Zr<sub>Al</sub><sup>0</sup> (site 1 of 8) in tetragonal Zr<sub>3</sub>NbAl<sub>12</sub> (space group P4mm) (relative to the pure elements, supercell of 64 atoms) was studied in DFT-r2SCAN, where its defect formation energy equals 0.8 eV. Within HSEsol, trigonal IrSn (space group P-3m1) is found to have a DOS within ~0.4 eV of E<sub>F</sub> of 0.299 states/eV per atom. Within MS1, the (100) surface of MoRu6 (space group C2/m) (8.4 Å film) (remark: doubtful: it includes the strain energy of another functional's geometry) is found to have a γ<sub>surf</sub> of 3.3 J m-2. Within DFT-HSE06, Pd<sub>Al</sub><sup>0</sup> in triclinic Pd<sub>5</sub>Al<sub>2</sub> (space group P-1) (supercell size: 28 atoms) is found to have a DOS within ~0.4 eV of E<sub>F</sub> of 0.307 states/eV per atom. Si<sub>Ti</sub><sup>0</sup> in tetragonal TiNi<sub>5</sub>Si (space group P4/mmm) (supercell size: 28 atoms) was studied in HSEsol, where its DOS within ~0.4 eV of E<sub>F</sub> equals 0.170 states/eV per atom. Within HSEsol, HfZrNb2S8 (space group C2/m) is found to have a DOS within ~0.4 eV of E<sub>F</sub> of 0.290 states/eV per atom. Within DFT-HSE06, a (101)-oriented tetragonal Co<sub>5</sub>Si surface (space group P4/mmm) (thickness t = 9.9 Å) is found to have a computed energy band gap of 0.0 eV. Within BEEF-vdW, a (10-10)-oriented rhombohedral LaRh<sub>2</sub>NiGa<sub>4</sub> surface (space group R-3m) (thickness t = 6.0 Å) is found to have a DOS within ~0.2 eV of E<sub>F</sub> of 0.748 states/eV per atom. Within r²SCAN+SOC, a (100)-oriented tetragonal SrMgAg<sub>5</sub> surface (space group I-4m2) (thickness t = 10.8 Å) is found to have a work function φ of 3.9 eV. RuIr2Co (space group I-4m2) was studied in PBEsol+DMFT, where its largest long-lived d-shell local moment in the paramagnetic state equals 0.405 Bohr magnetons and its max. instantaneous d moment equals 1.563 Bohr magnetons. Within DFT-PBEsol, Ge<sub>Si</sub> in a sheet of ScSiSe<sub>3</sub> (site fraction 1/8) is found to have an electron affinity of 4.9 eV. Within DFT-HSE06, V<sub>Cu</sub><sup>0</sup> (6-fold site) in monoclinic Y<sub>2</sub>Ni<sub>2</sub>Cu<sub>3</sub> (space group C2/m) (relative to the pure elements, supercell of 28 atoms) (remark: doubtful: it includes the strain energy of another functional's geometry) is found to have a defect formation energy of 1.3 eV.